1. orthorhombic Pt2TaSc (Amm2, No. 38): DFT-PBEsol enthalpy of formation -0.9 eV atom⁻¹
2. orthorhombic NbVO4 (Cmmm, No. 65): DFT-PBEsol a 6.568 Å, lattice parameter b 6.660 Å, unit-cell edge length c 2.954 Å, density 5.341 g/cm3, average nearest-neighbor distance ⟨d_NN⟩ 1.971 Å
3. orthorhombic CGeSi4 (Imm2, No. 44): DFT-PBEsol volume 17 Å^3/atom
4. orthorhombic WVC2 (Pmm2, No. 25): DFT-PBE aggregate shear-wave velocity V_S 4.183 km/s, Debye temperature (elastic) 642.9 K